First-principles data

formula  space group  case  theory  mean distance to the nearest neighbour [Å]  distance between the film's outermost nuclei [Å]  shortest distance between two atoms [Å]
PtPdSi(110)  F-43m, #216  d_slab = 4.1 Å  PBE  2.424  2.183  2.403